Calculated properties

r2SCAN gives Mn2FeRh2Pd2Pb (Pmmn) a heat of formation of -0.29 eV per atom.
HSE06 predicts that Ca7Cu8NiO16 (Pmm2) has a heat of formation of -1.71 eV per atom.